Simulation summary

DFT (r2SCAN) predicts that KNaYScS$_4$ [P2/m] has a hole effective mass (harmonic mean over directions) of 0.554 m_e.